Calculated properties

At the PBE0 level, schreibersite (Fe₃P) shows an E_form of -0.26 eV atom⁻¹. When it is measured, the formation enthalpy is -40 kcal/mol, or -0.434 eV/atom (298 K).

At the HSE06 level, Cs2CdGe3S8 in P212121 shows an E_form of -0.80 eV atom⁻¹.

At the MS2 level, O₂Sr in I4/mmm, #139 shows an E_form of -2.01 eV atom⁻¹. Measurements on O2Sr (I4/mmm) find a formation enthalpy of -153.6 kcal/mol, or -2.22 eV/atom (298 K).

According to r2SCAN0, NdTe₂ in P4/nmm, #129 has an E_form of -1.60 eV atom⁻¹.